Relaxed structures from a DFT study of SiMe3(NMe2) adsorbed on bare Ge(111), with adatoms and rest atoms (2×2)

They can include metastable forms and reference structures, such as a clean host or a free molecule. Learned potentials proposed many of the starting structures, and made any amorphous part.

A slab (C5Ge75H27NSi), relaxed in r2SCAN+rVV10 with the first 36 atoms held:
109
Lattice="13.8561 0 0 -6.928 11.9997 0 0 0 31" pbc="T T F"
H 0.021 0.011 5.003
H 6.934 0.01 5
H 3.463 1.998 5.003
H 10.391 2.024 5.003
H 0.006 4.01 5
H 6.949 4.011 5.003
H 3.463 6.024 5.003
H 10.391 5.998 5.003
H 0.021 8.011 5.003
H 6.934 8.01 5
H -3.465 10.024 5.003
H 3.463 9.998 5.003
Ge 0 0 6.544
Ge 6.928 0 6.544
Ge 3.464 2 6.544
Ge 10.392 2 6.544
Ge 0 4 6.544
Ge 6.928 4 6.544
Ge -3.464 6 6.544
Ge 3.464 6 6.544
Ge 0 8 6.544
Ge 6.928 8 6.544
Ge -3.464 10 6.544
Ge 3.464 10 6.544
Ge 4.619 0 7.36
Ge 11.547 0 7.36
Ge 1.155 2 7.36
Ge 8.083 2 7.36
Ge -2.309 4 7.36
Ge 4.619 4 7.36
Ge 1.155 6 7.36
Ge 8.083 6 7.36
Ge -2.309 8 7.36
Ge 4.619 8 7.36
Ge -5.773 10 7.36
Ge 1.155 10 7.36
Ge 4.693 0.005 9.78
Ge 11.551 0.005 9.842
Ge 8.042 1.936 9.799
Ge 1.124 2.065 9.781
Ge -2.225 4.001 9.8
Ge 4.623 4.005 9.841
Ge 1.121 5.932 9.799
Ge 8.051 6.078 9.801
Ge -2.307 8.007 9.842
Ge 4.702 8.01 9.8
Ge 8.05 9.942 9.781
Ge 1.113 10.072 9.8
Ge 2.312 0.002 10.223
Ge 9.239 4.002 10.242
Ge 2.311 8.002 10.242
Ge 9.256 0.004 10.731
Ge 5.761 2.014 10.732
Ge 12.705 1.986 10.731
Ge 2.329 3.995 10.731
Ge -1.161 6.019 10.729
Ge 5.769 5.992 10.731
Ge -4.599 8.014 10.737
Ge -1.168 9.995 10.735
Ge 5.776 10.022 10.734
Ge 2.322 0.01 12.554
Ge 9.25 4.023 12.631
Ge 2.321 8.021 12.631
Ge 9.079 0.014 13.236
Ge 5.855 1.866 13.236
Ge -1.059 2.14 13.236
Ge 2.155 4 13.235
Ge -1.065 5.873 13.233
Ge 5.86 6.15 13.237
Ge 9.082 8.031 13.243
Ge 5.872 9.876 13.239
Ge -1.084 10.156 13.241
Ge 0.161 0.006 13.766
Ge 3.398 1.879 13.768
Ge 10.352 2.099 13.777
Ge 7.035 4.005 13.775
Ge 10.347 5.933 13.781
Ge 3.414 6.094 13.777
Ge 0.105 8.016 13.775
Ge 3.426 9.926 13.782
Ge -3.539 10.148 13.797
Ge 6.931 0.009 14.48
Ge 0.004 4.009 14.473
Ge 6.932 8.008 14.482
Ge 2.308 0.029 15.246
Ge 9.244 4.008 15.208
Ge 2.313 8.007 15.209
H 2.463 2.966 16.634
H -0.278 1.377 16.653
H -4.684 9.784 17.176
H -2.623 10.963 17.16
H 4.368 0.701 17.461
H 7.647 10.612 17.499
N -4.504 11.865 17.473
C -0.169 1.303 17.737
C 2.497 2.833 17.717
C -3.056 11.775 17.748
C -5.154 10.572 17.768
H 3.541 2.864 18.036
H 13.134 0.426 18.079
H -0.65 2.185 18.168
H 1.992 3.695 18.161
Si 1.614 1.291 18.257
H -5.057 10.32 18.829
H -2.873 11.576 18.809
C 1.756 1.068 20.106
H 2.793 1.038 20.444
H 1.256 0.162 20.455
H 1.277 1.914 20.605

A slab (C5Ge75H27NSi), relaxed in r2SCAN+rVV10 with the first 36 atoms held:
109
Lattice="13.8561 0 0 -6.928 11.9997 0 0 0 31" pbc="T T F"
H 0.021 0.011 5.003
H 6.934 0.01 5
H 3.463 1.998 5.003
H 10.391 2.024 5.003
H 0.006 4.01 5
H 6.949 4.011 5.003
H 3.463 6.024 5.003
H 10.391 5.998 5.003
H 0.021 8.011 5.003
H 6.934 8.01 5
H -3.465 10.024 5.003
H 3.463 9.998 5.003
Ge 0 0 6.544
Ge 6.928 0 6.544
Ge 3.464 2 6.544
Ge 10.392 2 6.544
Ge 0 4 6.544
Ge 6.928 4 6.544
Ge -3.464 6 6.544
Ge 3.464 6 6.544
Ge 0 8 6.544
Ge 6.928 8 6.544
Ge -3.464 10 6.544
Ge 3.464 10 6.544
Ge 4.619 0 7.36
Ge 11.547 0 7.36
Ge 1.155 2 7.36
Ge 8.083 2 7.36
Ge -2.309 4 7.36
Ge 4.619 4 7.36
Ge 1.155 6 7.36
Ge 8.083 6 7.36
Ge -2.309 8 7.36
Ge 4.619 8 7.36
Ge -5.773 10 7.36
Ge 1.155 10 7.36
Ge 4.695 0.006 9.782
Ge 11.551 0.006 9.839
Ge 8.039 1.938 9.8
Ge 1.125 2.063 9.783
Ge -2.226 4.002 9.798
Ge 4.622 4.006 9.841
Ge 1.119 5.933 9.798
Ge 8.05 6.078 9.801
Ge -2.308 8.007 9.842
Ge 4.702 8.011 9.799
Ge 8.049 9.942 9.782
Ge 1.112 10.072 9.801
Ge 2.316 -0.001 10.229
Ge 9.239 4.003 10.241
Ge 2.31 8.002 10.241
Ge 9.256 0.004 10.725
Ge 5.758 2.015 10.736
Ge 12.703 1.989 10.728
Ge 2.327 3.997 10.728
Ge -1.162 6.019 10.731
Ge 5.768 5.992 10.732
Ge -4.601 8.015 10.737
Ge -1.17 9.995 10.737
Ge 5.774 10.022 10.732
Ge 2.317 0.009 12.565
Ge 9.245 4.022 12.63
Ge 2.32 8.021 12.63
Ge 9.082 0.015 13.227
Ge 5.845 1.866 13.243
Ge -1.059 2.141 13.229
Ge 2.152 4.006 13.23
Ge -1.067 5.873 13.235
Ge 5.859 6.151 13.238
Ge 9.08 8.025 13.245
Ge 5.873 9.881 13.235
Ge -1.083 10.154 13.246
Ge 0.154 0.012 13.773
Ge 3.382 1.884 13.773
Ge 10.352 2.1 13.771
Ge 7.031 4.005 13.777
Ge 10.344 5.93 13.783
Ge 3.414 6.095 13.778
Ge 0.106 8.015 13.777
Ge 3.427 9.928 13.776
Ge -3.541 10.143 13.792
Ge 6.94 0.009 14.472
Ge 0.004 4.008 14.468
Ge 6.929 8.012 14.48
Ge 9.242 4.005 15.208
Ge 2.314 8.009 15.208
Ge 2.265 0.05 15.262
H 3.083 2.972 16.676
H 4.933 0.32 16.848
H 13.573 0.443 16.912
H 0.587 1.978 17
H 7.765 10.367 17.216
N 1.745 0.26 17.455
C 0.469 1.002 17.473
C 3.085 2.885 17.765
C 4.677 0.245 17.909
H -4.464 10.323 17.91
C -5.406 10.872 17.904
H 2.227 3.443 18.147
H 3.989 3.378 18.132
H -2.258 11.186 18.176
Si 3.088 1.112 18.323
H 5.494 0.712 18.466
H 0.111 1.137 18.5
H -5.842 10.852 18.908
C 2.738 0.998 20.155
H 1.761 1.409 20.417
H -4.143 11.97 20.522
H 3.489 1.573 20.703

A slab (C5Ge75H27NSi), relaxed in r2SCAN+rVV10 with the first 36 atoms held:
109
Lattice="13.8561 0 0 -6.928 11.9997 0 0 0 31" pbc="T T F"
H 0.021 0.011 5.003
H 6.934 0.01 5
H 3.463 1.998 5.003
H 10.391 2.024 5.003
H 0.006 4.01 5
H 6.949 4.011 5.003
H 3.463 6.024 5.003
H 10.391 5.998 5.003
H 0.021 8.011 5.003
H 6.934 8.01 5
H -3.465 10.024 5.003
H 3.463 9.998 5.003
Ge 0 0 6.544
Ge 6.928 0 6.544
Ge 3.464 2 6.544
Ge 10.392 2 6.544
Ge 0 4 6.544
Ge 6.928 4 6.544
Ge -3.464 6 6.544
Ge 3.464 6 6.544
Ge 0 8 6.544
Ge 6.928 8 6.544
Ge -3.464 10 6.544
Ge 3.464 10 6.544
Ge 4.619 0 7.36
Ge 11.547 0 7.36
Ge 1.155 2 7.36
Ge 8.083 2 7.36
Ge -2.309 4 7.36
Ge 4.619 4 7.36
Ge 1.155 6 7.36
Ge 8.083 6 7.36
Ge -2.309 8 7.36
Ge 4.619 8 7.36
Ge -5.773 10 7.36
Ge 1.155 10 7.36
Ge 4.694 0.005 9.78
Ge 11.551 0.005 9.842
Ge 8.042 1.936 9.799
Ge 1.124 2.065 9.781
Ge -2.225 4 9.8
Ge 4.623 4.005 9.842
Ge 1.121 5.932 9.799
Ge 8.051 6.078 9.801
Ge -2.307 8.007 9.842
Ge 4.702 8.01 9.8
Ge 8.05 9.942 9.781
Ge 1.113 10.072 9.8
Ge 2.313 0.003 10.222
Ge 9.239 4.002 10.241
Ge 2.311 8.002 10.242
Ge 9.256 0.003 10.731
Ge 5.761 2.014 10.731
Ge 12.704 1.986 10.731
Ge 2.328 3.995 10.732
Ge -1.161 6.018 10.729
Ge 5.769 5.992 10.731
Ge -4.599 8.014 10.737
Ge -1.168 9.995 10.735
Ge 5.776 10.022 10.734
Ge 2.322 0.011 12.553
Ge 9.25 4.023 12.631
Ge 2.321 8.021 12.631
Ge 9.079 0.014 13.236
Ge 5.856 1.866 13.235
Ge -1.059 2.139 13.236
Ge 2.154 4 13.236
Ge -1.065 5.873 13.233
Ge 5.859 6.15 13.237
Ge 9.082 8.03 13.243
Ge 5.873 9.876 13.24
Ge -1.084 10.156 13.241
Ge 0.163 0.007 13.768
Ge 3.4 1.879 13.767
Ge 10.351 2.099 13.776
Ge 7.035 4.005 13.775
Ge 10.347 5.934 13.781
Ge 3.414 6.093 13.778
Ge 0.105 8.016 13.775
Ge 3.426 9.926 13.782
Ge -3.539 10.148 13.796
Ge 6.931 0.008 14.479
Ge 0.001 4.008 14.472
Ge 6.932 8.008 14.481
Ge 2.315 0.029 15.245
Ge 9.244 4.008 15.208
Ge 2.312 8.007 15.209
H 2.281 2.99 16.599
H -0.319 1.207 16.737
H -2.604 10.957 17.13
H -4.655 9.764 17.171
H 4.382 0.687 17.482
H 7.666 10.587 17.463
N -4.489 11.846 17.468
C 2.451 2.824 17.665
C -3.041 11.751 17.742
C -0.168 1.224 17.819
H 3.526 2.849 17.85
C -5.14 10.551 17.753
H -0.644 2.134 18.195
H 2.007 3.671 18.196
H 13.161 0.372 18.254
Si 1.634 1.268 18.265
H -5.063 10.3 18.816
H -2.859 11.522 18.797
C 1.867 1.08 20.108
H 2.917 1.134 20.402
H 1.453 0.144 20.489
H 1.346 1.894 20.618

A slab (C5Ge75H27NSi), relaxed in r2SCAN+rVV10 with the first 36 atoms held:
109
Lattice="13.8561 0 0 -6.928 11.9997 0 0 0 31" pbc="T T F"
H 0.021 0.011 5.003
H 6.934 0.01 5
H 3.463 1.998 5.003
H 10.391 2.024 5.003
H 0.006 4.01 5
H 6.949 4.011 5.003
H 3.463 6.024 5.003
H 10.391 5.998 5.003
H 0.021 8.011 5.003
H 6.934 8.01 5
H -3.465 10.024 5.003
H 3.463 9.998 5.003
Ge 0 0 6.544
Ge 6.928 0 6.544
Ge 3.464 2 6.544
Ge 10.392 2 6.544
Ge 0 4 6.544
Ge 6.928 4 6.544
Ge -3.464 6 6.544
Ge 3.464 6 6.544
Ge 0 8 6.544
Ge 6.928 8 6.544
Ge -3.464 10 6.544
Ge 3.464 10 6.544
Ge 4.619 0 7.36
Ge 11.547 0 7.36
Ge 1.155 2 7.36
Ge 8.083 2 7.36
Ge -2.309 4 7.36
Ge 4.619 4 7.36
Ge 1.155 6 7.36
Ge 8.083 6 7.36
Ge -2.309 8 7.36
Ge 4.619 8 7.36
Ge -5.773 10 7.36
Ge 1.155 10 7.36
Ge 4.703 -0.001 9.801
Ge 11.549 0.005 9.841
Ge 8.048 1.932 9.799
Ge 1.121 2.076 9.8
Ge -2.226 4.011 9.8
Ge 4.621 4.005 9.842
Ge 1.121 5.943 9.781
Ge 8.041 6.072 9.8
Ge -2.305 8.005 9.842
Ge 4.691 8.005 9.781
Ge 8.041 9.936 9.799
Ge 1.121 10.066 9.78
Ge 2.311 0.002 10.242
Ge 9.238 4.002 10.242
Ge 2.31 8.004 10.223
Ge 5.767 2.017 10.732
Ge 12.696 1.991 10.73
Ge 2.327 4.012 10.733
Ge -1.152 6.022 10.736
Ge 5.76 5.994 10.732
Ge -4.6 8.003 10.729
Ge -1.152 9.985 10.736
Ge 5.759 10.013 10.731
Ge 2.327 11.995 10.732
Ge 2.322 0.018 12.631
Ge 9.248 4.02 12.631
Ge 2.311 8.011 12.554
Ge 9.079 0.002 13.237
Ge 5.864 1.867 13.237
Ge -1.07 2.147 13.236
Ge 2.151 4.021 13.238
Ge -1.052 5.877 13.241
Ge 5.844 6.151 13.237
Ge 9.081 8.012 13.234
Ge 5.851 9.864 13.236
Ge -1.055 10.135 13.242
Ge 0.105 0.002 13.777
Ge 3.419 1.929 13.782
Ge 10.341 2.094 13.776
Ge 7.032 4.013 13.778
Ge 10.356 5.925 13.781
Ge 3.386 6.14 13.77
Ge 0.165 8.003 13.796
Ge 3.391 9.879 13.765
Ge -3.504 10.096 13.775
Ge 6.933 0.004 14.481
Ge 0.004 4.003 14.479
Ge 6.933 8.005 14.474
Ge 2.313 0.004 15.209
Ge 9.241 4.007 15.209
Ge 2.33 8.002 15.247
H 4.818 6.404 16.631
H 4.762 9.555 16.695
H 0.45 6.639 17.095
H 0.342 9.007 17.206
H 1.97 5.779 17.353
N 2.11 7.888 17.47
H 1.768 9.973 17.595
C 4.694 6.432 17.716
C 1.371 6.627 17.683
C 1.251 9.039 17.812
C 4.595 9.502 17.773
H 4.24 5.492 18.036
H 4.057 10.4 18.084
H 5.697 6.478 18.15
Si 3.743 7.928 18.268
H 5.579 9.527 18.251
H 1.111 6.501 18.739
H 0.968 9.014 18.869
C 3.463 7.887 20.114
H 2.925 6.993 20.435
H 2.917 8.761 20.472
H 4.432 7.88 20.622

A slab (C5Ge75H27NSi), relaxed in r2SCAN+rVV10 with the first 36 atoms held:
109
Lattice="13.8561 0 0 -6.928 11.9997 0 0 0 31" pbc="T T F"
H 0.021 0.011 5.003
H 6.934 0.01 5
H 3.463 1.998 5.003
H 10.391 2.024 5.003
H 0.006 4.01 5
H 6.949 4.011 5.003
H 3.463 6.024 5.003
H 10.391 5.998 5.003
H 0.021 8.011 5.003
H 6.934 8.01 5
H -3.465 10.024 5.003
H 3.463 9.998 5.003
Ge 0 0 6.544
Ge 6.928 0 6.544
Ge 3.464 2 6.544
Ge 10.392 2 6.544
Ge 0 4 6.544
Ge 6.928 4 6.544
Ge -3.464 6 6.544
Ge 3.464 6 6.544
Ge 0 8 6.544
Ge 6.928 8 6.544
Ge -3.464 10 6.544
Ge 3.464 10 6.544
Ge 4.619 0 7.36
Ge 11.547 0 7.36
Ge 1.155 2 7.36
Ge 8.083 2 7.36
Ge -2.309 4 7.36
Ge 4.619 4 7.36
Ge 1.155 6 7.36
Ge 8.083 6 7.36
Ge -2.309 8 7.36
Ge 4.619 8 7.36
Ge -5.773 10 7.36
Ge 1.155 10 7.36
Ge 4.701 0.008 9.796
Ge 11.551 0.006 9.838
Ge 8.044 1.937 9.796
Ge 1.119 2.074 9.794
Ge -2.226 4.006 9.794
Ge 4.624 4.003 9.84
Ge 1.12 5.935 9.795
Ge 8.047 6.074 9.794
Ge -2.306 8.005 9.838
Ge 4.702 8.004 9.795
Ge 8.045 9.935 9.794
Ge 1.119 10.074 9.795
Ge 2.31 0.002 10.236
Ge 9.242 4.004 10.236
Ge 2.312 8.002 10.235
Ge 9.258 0.006 10.728
Ge 5.768 2.019 10.742
Ge 12.697 1.991 10.728
Ge 2.33 4.003 10.729
Ge -1.159 6.02 10.728
Ge 5.769 5.989 10.729
Ge -4.599 8.005 10.729
Ge -1.161 9.99 10.727
Ge 5.767 10.018 10.728
Ge 2.327 0.032 12.617
Ge 9.234 4.02 12.617
Ge 2.316 8.028 12.619
Ge 9.079 0.016 13.229
Ge 5.864 1.87 13.25
Ge -1.071 2.156 13.23
Ge 2.151 4.012 13.229
Ge -1.06 5.868 13.228
Ge 5.862 6.15 13.229
Ge 9.075 8.018 13.23
Ge 5.863 9.865 13.228
Ge -1.07 10.151 13.229
Ge 0.105 0.011 13.752
Ge 3.422 1.928 13.792
Ge 10.341 2.107 13.768
Ge 7.035 4.009 13.787
Ge 10.35 5.93 13.758
Ge 3.416 6.103 13.753
Ge 0.108 8.01 13.771
Ge 3.42 9.927 13.777
Ge -3.515 10.107 13.768
Ge 0.006 4.009 14.483
Ge 6.93 8.006 14.483
Ge 0.01 11.997 14.478
Ge 2.299 0.009 15.197
Ge 9.249 4.022 15.198
Ge 2.316 8.005 15.201
H 3.036 4.33 16.255
H 5.12 5.534 16.251
H 4.806 0.579 16.843
H 7.497 2.146 16.846
H 6.508 4.917 17.149
H 2.88 2.822 17.158
N 4.799 3.688 17.201
C 3.351 3.805 17.166
C 5.42 5.001 17.162
C 4.691 0.838 17.899
C 7.326 2.368 17.903
H 2.947 4.377 18.018
H 5.131 5.638 18.014
H 3.628 0.825 18.148
H 7.865 3.283 18.159
Si 5.496 2.484 18.254
H 5.174 0.051 18.483
H 7.768 1.555 18.485
C 5.234 2.929 20.057
H 4.17 3.004 20.296
H 5.696 3.889 20.3
H 5.667 2.178 20.721
